Computed values

We ran HISS on A15 Mo3Pt and found that its theoretical band gap is 0.00 eV. As measured, Mo3Pt (Pm-3n) has a band gap of 0 eV (A15, a metal, no gap).

We ran DFT (r2SCAN) on NiTa3Nb2Ru6 [P4mm] and found that its theoretical band gap is 0.00 eV.